Task: estimate the r2SCAN result for Mg2ScSbO6 [R3].
Answer: crystal density 4.71 g/cm3, ΔE vs. competing phases -4 meV atom⁻¹ and cohesion energy 5.45 eV/atom

Task: estimate the r2SCAN result for FeTh2N3 [Immm].
Answer: incompressibility 174 GPa

Task: estimate the r2SCAN result for a (100)-oriented surface of orthorhombic Mg2 Rh3 Si1 [Cmmm, #65].
Answer: electron work function 4.30 eV

Task: estimate the r2SCAN+rVV10 result for a (011)-oriented surface of orthorhombic lithium sulfocyanate [Pnma, #62].
Answer: ionization potential (IP) 6.27 eV

Task: estimate the r2SCAN+U+rVV10 result for tetragonal Cu1 O24 Ra8 W3 Y4 [I4/mmm, #139].
Answer: crystal density 8.59 g/cm3 and ΔE vs. competing phases 6 meV atom⁻¹

Task: estimate the G0W0 from r2SCAN result for cubic rubidium calcium trifluoride [Pm-3m, #221].
Answer: calculated smallest vertical QP gap minus fundamental QP gap (G₀W₀ without e–h interaction) 0.14 eV

Q: What does r2SCAN give for a (010)-oriented surface of orthorhombic Co2 Si3 [Pcca, #54] (treated as non-magnetic)?
A: The surface energy σ is 1.45 J/m².

Task: estimate the r2SCAN result for orthorhombic Gd5 O12 Y3 [I212121, #24].
Answer: elastic shear modulus 61 GPa and Young's modulus E 161 GPa